Simulation summary

At the MACE-MPA-0 (machine-learned potential) level, Sn<sub>Te</sub><sup>0</sup> (site 1 of 2) in La<sub>6</sub>Sn<sub>2</sub>Te<sub>3</sub>S in P-1, No. 2 (36-site supercell, all Δμ = 0 relative to the elemental phases) shows an energy of formation of 1.96 eV.

According to PBEsol, ZnSnO<sub>3</sub> (zinc tin trioxide) in R32, No. 155 (remark: doubtful) has an average ε<sub>∞</sub> of 4.907 and a long-wavelength index of refraction (isotropic average) of 2.215.